According to r2SCAN+rVV10, BaCa3Pd (#107) has a reflectance at a wavelength of 450 nm of 47 %, a reflectance at a wavelength of 550 nm of 61 %, a reflectance at a wavelength of 633 nm of 63 % and a reflectance at a wavelength of 650 nm of 64 %. According to DFT (r2SCAN), ScZnGa2 (#123) has a reflectance at a wavelength of 450 nm of 68 %, a reflectance at a wavelength of 550 nm of 66 %, a reflectance at a wavelength of 633 nm of 63 % and a reflectance at a wavelength of 650 nm of 63 %. According to DFT (r2SCAN), Pd3Au3Al (#65) has a reflectance at a wavelength of 450 nm of 51 %, a reflectance at a wavelength of 550 nm of 56 %, a reflectance at a wavelength of 633 nm of 59 % and a reflectance at a wavelength of 650 nm of 59 %. According to DFT (r2SCAN), NbNiB (#63) has a reflectance at a wavelength of 450 nm of 52 %, a reflectance at a wavelength of 550 nm of 55 %, a reflectance at a wavelength of 633 nm of 56 % and a reflectance at a wavelength of 650 nm of 57 %. At the DFT (r2SCAN) level, YZr4Zn5 (#123) shows a reflectance at a wavelength of 450 nm of 51 %, a reflectance at a wavelength of 550 nm of 56 %, a reflectance at a wavelength of 633 nm of 55 % and a reflectance at a wavelength of 650 nm of 55 %. At the DFT (r2SCAN) level, Ag7Au2In2 (#12) shows a reflectance at a wavelength of 450 nm of 72 %, a reflectance at a wavelength of 550 nm of 82 %, a reflectance at a wavelength of 633 nm of 85 % and a reflectance at a wavelength of 650 nm of 86 %. At the r2SCAN+rVV10 level, BiIn2SbTe4 (#10) shows a reflectance at a wavelength of 450 nm of 74 %, a reflectance at a wavelength of 550 nm of 63 %, a reflectance at a wavelength of 633 nm of 70 % and a reflectance at a wavelength of 650 nm of 71 %. According to DFT (r2SCAN), SrPtIn (P-62m) has a reflectance at a wavelength of 450 nm of 38 %, a reflectance at a wavelength of 550 nm of 54 %, a reflectance at a wavelength of 633 nm of 57 % and a reflectance at a wavelength of 650 nm of 58 %. At the DFT (r2SCAN) level, NbCrSi4 (#12) shows a reflectance at a wavelength of 450 nm of 48 %, a reflectance at a wavelength of 550 nm of 50 %, a reflectance at a wavelength of 633 nm of 47 % and a reflectance at a wavelength of 650 nm of 46 %. At the DFT (r2SCAN) level, Mg5Sn4Bi (#123) shows a reflectance at a wavelength of 450 nm of 67 %, a reflectance at a wavelength of 550 nm of 69 %, a reflectance at a wavelength of 633 nm of 76 % and a reflectance at a wavelength of 650 nm of 77 %. According to DFT (r2SCAN), TiZnGaAl (#47) has a reflectance at a wavelength of 450 nm of 50 %, a reflectance at a wavelength of 550 nm of 53 %, a reflectance at a wavelength of 633 nm of 49 % and a reflectance at a wavelength of 650 nm of 49 %. At the DFT (r2SCAN) level, Ca6In5Ge (#65) shows a reflectance at a wavelength of 450 nm of 54 %, a reflectance at a wavelength of 550 nm of 59 %, a reflectance at a wavelength of 633 nm of 67 % and a reflectance at a wavelength of 650 nm of 68 %. At the DFT (r2SCAN) level, PdIn (#198) shows a reflectance at a wavelength of 450 nm of 51 %, a reflectance at a wavelength of 550 nm of 61 %, a reflectance at a wavelength of 633 nm of 64 % and a reflectance at a wavelength of 650 nm of 64 %. At the DFT (r2SCAN) level, Ti3NiZn2 (#123) shows a reflectance at a wavelength of 450 nm of 47 %, a reflectance at a wavelength of 550 nm of 49 %, a reflectance at a wavelength of 633 nm of 53 % and a reflectance at a wavelength of 650 nm of 53 %. At the DFT (r2SCAN) level, Ca2AuIn (#123) shows a reflectance at a wavelength of 450 nm of 44 %, a reflectance at a wavelength of 550 nm of 53 %, a reflectance at a wavelength of 633 nm of 66 % and a reflectance at a wavelength of 650 nm of 69 %. According to DFT (r2SCAN), Sr4Zn2In (#166) has a reflectance at a wavelength of 450 nm of 55 %, a reflectance at a wavelength of 550 nm of 59 %, a reflectance at a wavelength of 633 nm of 62 % and a reflectance at a wavelength of 650 nm of 63 %.